crystal & symmetry & case & theory & remark & result \\
\hline
4H-SiC(0001) with each surface Si atom singly terminated by hydrogen & - & band of the Si-H stretch of SiH bonded to three C (the higher in wavenumber of 2 such; 2 modes per cell) at the reacting site after the step Si-H* + HfCl4 → Si-HfCl3* + HCl, 1.0 nm² supercell & r2SCAN+rVV10 & the product may have lower forms & harmonic wavenumber (intensity-weighted mean) 2239 cm-1; anharmonic wavenumber (Morse estimate) 2167 cm-1; harmonic wavenumber with D in place of H 1609 cm-1 \\
hydroxylated (0001) surface of α-Al2O3 at a bridging OH coverage of 15.3 nm⁻² & - & band of the O-H stretch of hydrogen-bonded OH bonded to two Al (the 3rd highest in wavenumber of 3 such; one mode per cell) at the reacting site after the step O-H* + MoF6 → O-MoF5* + HF, 1.4 nm² supercell & r2SCAN+rVV10 & such values missed their lab check in r2SCAN+rVV10; the product may have lower forms & harmonic wavenumber 3672 cm-1; harmonic wavenumber with D in place of H 2675 cm-1 \\
amorphous SiO2 with 4.1 OH/nm² & - & band of the bend of OH bonded to Si (mixed with the Si-O stretch of OH bonded to Si; motion of the slab's own bonds; one mode per cell) at the reacting site after the step O-H* + (O)2HfCl2* → (O)3HfCl* + HCl (earlier: HfCl4 binds at O-H and loses Cl as HCl, then the grafted group loses Cl as HCl to another O-H), 1.5 nm² supercell & rev-vdW-DF2 & such values missed their lab check in r2SCAN+rVV10; one small patch, and a learned potential made the glass; the product may have lower forms; less sure, as it couples to atoms that were held & harmonic wavenumber 828 cm-1 \\
amorphous HfO2 with 6.7 OH/nm² & - & band of the Hf-O stretch of OH bonded to Hf (3 modes per cell), 1.2 nm² supercell & r2SCAN+rVV10 & such values missed their lab check in r2SCAN+rVV10; one small patch, and a learned potential made the glass & harmonic wavenumber (intensity-weighted mean) 556 cm-1; harmonic wavenumber with D in place of H 540 cm-1 \\
diamond cubic Si & Fd-3m & Bi on Si's site next to interstitial N, charge +2, Cs symmetry, local vibrational mode: the 3rd highest of 3, mostly of atoms other than the defect's N & HSE06 at r2SCAN's lattice & - & harmonic wavenumber (64-site cell, one k-point) 549 cm-1 \\
beta-silicon nitride & - & pair made of a P atom occupying a Si lattice site and H at an interstitial site (P(Si)–H(i)), charge 0, Cs symmetry, local vibrational mode: the 3rd highest of 3, mostly of atoms other than the defect's H, in a phonon gap & PBEsol at r2SCAN's lattice & its lab check passed, but had no case like this & harmonic wavenumber 790 cm-1 \\
ordered Hf0.5Zr0.5O2 & Pc & pair made of H at an interstitial site and an O interstitial (H(i)–O(i)), polar orthorhombic phase, Hf and Zr in alternate (001) planes, charge +1, at a 3-fold site of O, C1 symmetry, local vibrational mode: the highest of 4, mainly a stretch of O-H & r²SCAN & - & harmonic wavenumber 3622 cm-1; harmonic wavenumber (D in place of the defect's H) 2634 cm-1; harmonic wavenumber (¹⁸O in place of ¹⁶O at an O 0.97 Å from the defect's H) 3610 cm-1 \\
Ge(110) covered with hydrogen except at the reacting site & - & band of the symmetric Ge-H stretch of GeH3 bonded to Ge (one mode per cell) at the reacting site after the step GeH4(g) → GeH3* + H* (at two bonded surface atoms (bare Ge and bare Ge)), 1.4 nm² supercell & GGA-PBEsol & the product may have lower forms & harmonic wavenumber 2047 cm-1 \\